crystal	symmetry	system	functional	result
orthorhombic BaAsF	Cmcm	-2% biaxial strain parallel to (001)	HSEsol+SOC	calculated band gap 0.00 eV
monoclinic MoW4Nb	C2/m	P = 2 GPa	optB88-vdW	density of states within about 0.2 eV of the Fermi level 0.415 states/eV per atom